First-principles data

According to optB88-vdW//rev-vdW-DF2, the reaction CH3C(CH)CC(CH)CH3* + O* → CH3C(C)CC(CH)CH3* + OH* on Ru(10-11) (remark: the same calculation in rev-vdW-DF2 missed its lab check; close to its periodic image, so may depend on the cell's size) has an activation barrier from the separately adsorbed reactants of 1.31 eV.

According to r2SCAN+rVV10//rev-vdW-DF2, the elementary step *MoF6 + *AlH2 → *MoF5 + *AlH2F on the Mo(110) surface (remark: the same calculation in rev-vdW-DF2 missed its lab check; an adsorbed state has a lower form, perhaps behind a barrier; a lower path, on which other bonds change too, may exist; only an estimate, as no saddle converged) has an activation barrier from the separately adsorbed reactants of 0.16 eV.